First-principles data

According to r²SCAN+rVV10, wurtzite Al0.75Sc0.25N with Ti on 12.5% of the cation sites and compensating vacancies on 4.17% of the cation sites (stress-free, one quasi-random Al28Sc12Ti6N48 cell, single domain) (remark: functionals disagree widely) has a clamped-ion piezoelectric constant e33 of -0.35 C/m² and an internal-strain part of the piezoelectric constant e33 of 4.12 C/m². According to rev-vdW-DF2//r²SCAN+rVV10, O2 on 2×1-reconstructed Si0.5Ge0.5(100) with both atoms of each dimer capped by one Cl (adsorbed as the whole molecule, 0.82 per square nanometre) (remark: not checked against measurements; one random arrangement of the alloy; at best metastable, as a reacted form is lower in r2SCAN+rVV10; a bond of the surface opens) has an adsorption energy (negative if bound) of -1.03 eV. At the r²SCAN+rVV10//rev-vdW-DF2 level, the reaction Al(N(CH3)2)3* + Ni(tmeda)Cl2* → Al(N(CH3)2)3Cl* + Ni(tmeda)Cl* on Al/Ni-terminated NiAl(110) (tmeda: tetramethylethylenediamine) (remark: this method puts whole depositions too far uphill) shows a reaction energy (each species adsorbed separately) of -0.43 eV. According to PBEsol on rescaled r²SCAN geometries, F at an interstitial site in cubic CTa (Fm-3m) (kick-out configuration with F on the C site, in equilibrium with 1 bar HF and 1 bar H2, provided no compound precipitates) (remark: not checked against measurements) has a log10 of the solubility in F atoms per host atom (100 °C) of -79.5, a log10 of the solubility in F atoms per host atom (400 °C) of -45.6 and a log10 of the solubility in F atoms per host atom (800 °C) of -29.8. According to r²SCAN with HSE06 band edges, Cd substituting for In in monoclinic Al7InN8 (Cm) (ordered structure, atoms exchanged with the bulk elements) (remark: not checked against measurements) has a formation energy with Fermi level in mid gap of 1.76 eV and a most stable charge with Fermi level in mid gap of -1 e. According to ωB97X-D3(BJ), gaseous SiCl3(NEtMe)⁺ (doublet, cation of: trichloro(ethylmethylamino)silane) has a zero-point energy of 3.187 eV. According to r2SCAN, Zn/Si co-substituted wurtzite GaN with cation-site fractions of 16.7% Zn and 16.7% Si (zero external stress, random alloy modelled by one Ga32Zn8Si8N48 SQS, no domain walls) (remark: the same calculation in r2SCAN+rVV10 missed its lab check) has a piezoelectric constant d33 of 2.4 pm/V, a piezoelectric constant d31 of -1.3 pm/V, a piezoelectric constant d15 of -2.8 pm/V and a piezoelectric constant d33,f of a clamped film (along c) of 1.72 pm/V. According to PBEsol + a wind-force scattering model, the vacancy-mediated Ni self-diffusion jump in orthorhombic Al3Ni5 (Cmmm) (atomic jump of 2.64 Å from Ni site 4e to Ni site 4h, jump vector [0.03, -0.25, 0.5] in units of the cell vectors, b axis longer than a) (remark: the same calculation in r2SCAN missed its lab check; its sign is often wrong in transition metals) has an electron-wind coefficient K, the wind's effective charge times the resistivity (negative if pushed along the electron flow) (current along the jump) of -52 μΩ cm. At the r²SCAN+rVV10 level, SrHfO3 perovskite (1 Hf_Sr + 1 Sr vacancy per 8 f.u.) (lowest arrangement found, stress-free, space group Pmm2, pseudocubic axes a ≤ b ≤ c) (remark: this method missed its lab check) shows a soft-mode frequency along a of 54 cm-1, a soft-mode frequency along b of 79 cm-1, a soft-mode frequency along c of 195 cm-1, a soft-mode share of the ionic permittivity along a of 0.32, a soft-mode share of the ionic permittivity along b of 0.12 and a soft-mode share of the ionic permittivity along c of 0.24. At the a mean-field microkinetic model on optB88-vdW//rev-vdW-DF2 (worse than guessing on published processes) level, Ir deposition on an Ir(111) substrate by thermal ALD with sequential exposures to IrCl3 and then SiH4 (doses: 10 Pa for 2 s then 100 Pa for 10 s, with 5 s purges) (remark: this model missed its lab check; some by-products' volatility is assumed; unlimited, CVD-like growth from an endless supply of gas) shows a net Ir growth per cycle (300 °C) of 36 atoms/nm² and a net Ir growth per cycle (400 °C) of 1500 atoms/nm². According to LAK on r²SCAN geometries, an O atom (neighbours In at 2.03 Å (which has 5 O), In at 2.08 Å (6 O), In at 2.13 Å (6 O); H at 2.20 Å; 2.2 Å from the defect) at interstitial H (charge 0; as H on metal; nearest metals In at 2.0 Å, In at 2.1 Å, Zn at 3.1 Å, In at 3.2 Å and In at 3.5 Å) in amorphous In-Zn oxide (In:Zn = 5:1) (remark: a learned potential made the glass; the structure isn't a minimum in HSE06; this form is never the stable one in HSE06) has a net s spin on the atom (in its PAW sphere) of 0.007 electrons and a net p spin on the atom (in its PAW sphere) of 0.194 electrons. According to a collision-limit estimate on ωB97M(2)//PBE0-D3(BJ), the gas-phase reaction YCp2(NMe2) → YCp2 + NMe2 (remark: not checked against measurements) has a log10 of an upper bound on the high-pressure rate constant in s⁻¹ (200 °C) of -18.7, a log10 of an upper bound on the high-pressure rate constant in s⁻¹ (300 °C) of -11.9 and a log10 of an upper bound on the high-pressure rate constant in s⁻¹ (400 °C) of -7.2. At the ωB97M-V without VV10//ωB97X-D3(BJ) level, gaseous GeBr2I2 (name: dibromodiiodogermane) (remark: not checked against measurements) shows a mean static electronic polarizability of 21.5 Å³. At the scalar-relativistic r²SCAN level, an isolated pair of neutral He and Ir atoms (lowest electronic state found, spin-unrestricted) shows an expectation value of S² (0.8 Å apart) of 0.75, an expectation value of S² (0.9 Å apart) of 0.75, an expectation value of S² (1 Å apart) of 0.76, an expectation value of S² (1.1 Å apart) of 0.76, an expectation value of S² (1.2 Å apart) of 0.76 and an expectation value of S² (1.3 Å apart) of 0.77. According to r²SCAN+rVV10, ZrO2:Ti (9.38 cat%) in the monoclinic P21/c phase (cell and ions relaxed to zero stress, single Zr29Ti3O64 SQS cell) has a mean Bader charge of Ti of 2.35 e, a mean Bader charge of Zr of 2.68 e and a mean Bader charge of O of -1.32 e. According to PBE0-D3(BJ)//ωB97X-D3(BJ), the gas-phase dissociative electron attachment e⁻ + TiCpBr3 → TiBr3⁻ + Cp (remark: not checked against measurements) has a thermochemical threshold energy at 0 K of 0.88 eV. According to r²SCAN on r²SCAN+rVV10 geometries, a surface Ru atom (bonded to 9 Ru; level with the surface's top heavy atom; one of 16 alike) of Ru(0001) (clean surface) has a Bader charge of Ru (ground state) of -0.06 e and a Bader charge of Ru (with the core hole, counting its charge) of -0.32 e. At the RPBE//rev-vdW-DF2 level, CoCl adsorbed on Co(0001) (remark: the same calculation in rev-vdW-DF2 missed its lab check) shows a formation energy (against Co(s), HCl(g) and H2(g)) of -0.27 eV. At the r²SCAN on r²SCAN+rVV10 geometries level, a surface O atom (bonded to H, and to Ge of the adsorbate; accepting an H bond from O, donating an H bond to O; 1.4 Å above the adsorbate-free surface's top heavy atom) beside reacted GeF4 (split into F3GeHO (with OH from the slab, with no bond to the surface) and F (on Si)) on α-cristobalite SiO2 (101) with silanol number αOH = 4.9 nm⁻² (single silanols) (adsorbed at a surface density of 0.61 × 10¹⁴ per cm²) (remark: other products may be lower) shows a Bader charge of O (ground state) of -1.24 e and a Bader charge of O (with the core hole, counting its charge) of -0.76 e. According to rev-vdW-DF2//r²SCAN+rVV10, the reaction O-H* + MoO2Cl2 → O-MoO2Cl* + HCl at a full inhibitor layer of 3-hexyne (bound by hexyne + H* → C6H11*; 2.7 per nm²) on non-crystalline TiO2 with 4.1 surface OH groups per square nanometer (1.46 nm² surface unit cell) (remark: not checked against measurements; an unconfirmed saddle; one patch of a glass that a learned potential made) has a transition-state energy (relative to the separated reactants) of -0.29 eV, an activation barrier (from the adsorbed state) of 0.24 eV and a shift of the transition-state energy by the inhibitor (inhibited less uninhibited surface, each at its best site) of 0.33 eV. At the PBEsol ΔSCF on r²SCAN+rVV10 geometries level, an F atom (bonded to Hf of the surface) of reacted HF (split into F (on Hf) and H (on O)) on fluorinated monoclinic HfO2(001) surface with 7.6 bridging F atoms per nm² (adsorbed at a surface density of 0.95 × 10¹⁴ per cm²) (remark: its lab check passed, but had no case like this; one of several forms of this termination; the surface is metastable, as it has a lower form; other products may be lower) shows a core-level F 1s binding energy (from the vacuum level of the adsorbate-free surface, calibrated to one measured line) of 689.87 eV. According to HSE06 on r²SCAN geometries, a Zn atom (neighbours O at 1.95, 1.97, 1.97 and 2.21 Å; H at 1.83 Å; nearest metal Zn at 2.83 Å; 1.83 Å from the defect) at interstitial H (charge 0; as H on metal; nearest metals Zn at 1.8 Å, Zn at 1.8 Å, In at 2.9 Å, In at 3.0 Å and Zn at 3.2 Å) in amorphous ternary oxide containing indium and zinc in a mole ratio of 1 to 1 (remark: a learned potential made the glass; the structure isn't a minimum in HSE06; this form is never the stable one in HSE06) has a net s spin on the atom (in its PAW sphere) of -0.010 electrons, a net p spin on the atom (in its PAW sphere) of 0.006 electrons and a net d spin on the atom (in its PAW sphere) of 0.046 electrons. At the rev-vdW-DF2 with HSE06 band edges level, substitutional Pt in Ge-I (atoms exchanged with reservoirs of the pure elements) (remark: an unsure finite-size correction; not checked against measurements) shows a formation energy with Fermi level in mid gap of 0.22 eV and a most stable charge with Fermi level in mid gap of 0.00 e. At the DD-RSH-CAM level, interstitial Cr in 4H-SiC (P63mc) (remark: a lower state may be missing; less sure for a partly filled d or f shell; a charge may not be stable; this method missed its lab check) shows a transition level above valence band (0/-1) of 3.26 eV and a transition level below conduction band (0/-1) of 0.08 eV.